We ran DFT (r2SCAN) on orthorhombic FeNiAu (space group Imm2, No. 44) and found that its shortest Fe–Ni distance is 2.45 angstrom and its shortest Fe–Au distance is 2.69 angstrom.

We ran DFT (r2SCAN) on monoclinic CaPtSn₂ (space group P2₁/m, No. 11) and found that its optical absorption per unit volume of a small spherical particle in water between 400 and 700 nm is 19 μm²/μm³ and its optical absorption per unit volume of a small spherical particle in water between 700 and 1350 nm is 8.4 μm²/μm³.

When Cs2NiIrO6 (space group P-3m1) is calculated with r2SCAN+U, the hole effective mass in the ab plane is 6.9 m_0 and the c-axis hole effective mass is 6.8 m_0.

When monoclinic C₁₂H₁₀Br₂Se₂ (space group P2₁, No. 4) is calculated with hybrid DFT (HSE06), the calculated minimum vertical gap between the valence and conduction bands is 2.43 eV and the calculated Eg (with SOC) is 2.39 eV.

We ran DFT (r2SCAN) on hexagonal LaMgNi₈B₂ (space group P6/mmm, No. 191) and found that its K0 is 162 GPa.

We ran DFT (r2SCAN) on tetragonal SrZnGa₃ (space group I4mm, No. 107) and found that its R at λ = 450 nm is 54 %, its R at λ = 550 nm is 58 %, its R at λ = 633 nm is 62 % and its R at λ = 650 nm is 62 %.

When rhombohedral KTlSr₂Cl₆ (space group R3, No. 146) is calculated with r2SCAN+rVV10, the formation energy is -2.41 eV/atom.

We ran DFT (r2SCAN) on orthorhombic La₃Pd₄Ga₄ (space group Immm, No. 71) and found that its CIELAB lightness L* is 78, its a* is -1, its color parameter b* is 1 and its CIELAB chroma C* is 2.

We ran DFT (r2SCAN) on Pd12Cu3In (space group P4/mmm) and found that its imaginary part of the interband dielectric function at 3 eV is 9.3 and its imaginary part of the interband dielectric function at 5 eV is 6.1.

We ran r2SCAN+U on trigonal K₃Fe(PO₄)₂ (space group P-3m1, No. 164) and found that its CBM effective mass is 4.90 m_0.

When NbNiIrAl (space group I-4m2) is calculated with DFT (r2SCAN), the imaginary part of the interband dielectric function at 3 eV is 18 and the imaginary part of the interband dielectric function at 5 eV is 11.

We ran DFT (r2SCAN) on orthorhombic PdAu₆Sn (space group Amm2, No. 38) and found that its formation energy is -0.07 eV/atom.